First-principles data

Q: What does RPBE give for W migration along a Σ3 [1-10](112) symmetric tilt boundary of bcc-Mo (remark: the same calculation in r2SCAN missed its lab check)?
A: The Em of the substitutional W–Mo vacancy pair along [1-10] is 1.43 eV and the Em of the substitutional W–Mo vacancy pair along [11-1] is 1.19 eV.